Simulation summary

## MnWMoO₆ (Pc, #7)
r2SCAN+U results
bulk modulus B_0: 186 GPa

## Co₂(AsO₄)Cl (P2₁/m, #11)
r2SCAN+U results
bulk modulus B_0: 87 GPa

## Mg₃PdGa₂Al₃ (P6̄2m, #189)
r²SCAN results
bulk modulus B_0: 76 GPa

## Pd2CuSn (Pmma)
r²SCAN results
bulk modulus B_0: 154 GPa

## BaPtAl₂ (Cmcm, #63)
r²SCAN results
bulk modulus B_0: 62 GPa

## LaRhSn5 (P4/mmm)
r²SCAN results
bulk modulus B_0: 73 GPa

## AgGe₂AsS₆ (C2/c, #15)
r²SCAN results
bulk modulus B_0: 33 GPa

## Ti₆AuAl₅ (P2/m, #10)
r²SCAN results
bulk modulus B_0: 122 GPa